Ag2CuAl2 (Imm2), neutral copper-on-silver antisite defect (Cu_Ag) (next to 6 Ag, 2 Al and 4 Cu), 35-site supercell, all Δμ = 0 relative to the elemental phases
functional: r²SCAN+SOC
remark: doubtful: it includes the strain energy of another functional's geometry
formation energy: 0.17 eV

SnSi3 (P-4m2), neutral tin-on-silicon antisite defect (Sn_Si) (site 3 of 5), Sn-rich limit, 24-atom supercell
functional: rSCAN
remark: doubtful: it includes the strain energy of another functional's geometry
formation energy: 0.52 eV

Na6OTe2 (P-3m1), neutral missing tellurium atom (v_Te), 27-site supercell, all Δμ = 0 relative to the elemental phases
functional: r²SCAN
formation energy: 4.34 eV

CaMgCu (Pbcm), neutral Ar interstitial, 24-atom cell, from the pure elements
functional: r²SCAN
formation energy: 3.20 eV

MgYSn2 (I-42m), neutral Mg-on-Y antisite (12-fold site), 32-atom cell, from the pure elements
functional: r²SCAN+rVV10
formation energy: 2.47 eV

In2AlAsSb2 (Pm), neutral missing aluminum atom (v_Al) (next to 2 As and 2 Sb), 24-site supercell, all Δμ = 0 relative to the elemental phases
functional: PET-MAD-S 1.6 (machine-learned potential)
formation energy: 2.88 eV

SnGe11 (Pm), neutral Ge vacancy (site 2 of 11), 24-atom cell, Sn-rich
functional: HSE06
remark: doubtful: it includes the strain energy of another functional's geometry
formation energy: 1.99 eV

Ba3NiN2O (P4/mmm), neutral native barium interstitial (Ba_i), 28-site supercell, all Δμ = 0 relative to the elemental phases
functional: PBEsol
formation energy: 2.78 eV